First-principles data

compound	system	functional	remark	⟨d(Co–Cl)⟩ [Å]	mean bond length ⟨Co–Ow⟩ [Å]	number of H-bonds donated by the solute to the outer waters	number of H-bonds accepted by the solute from the outer waters
aqueous [CoCl5(H2O)]²⁻	octahedral, singlet	B3LYP-D4/C-PCM with 12 explicit outer waters	a species may have a lower form; a closed shell was kept, though an open one is lower	2.308	1.956	2	8
aqueous [CoCl4(H2O)2]⁻	octahedral, singlet	B3LYP-D4/C-PCM with 12 explicit outer waters	a closed shell was kept, though an open one is lower	2.290	1.966	4	7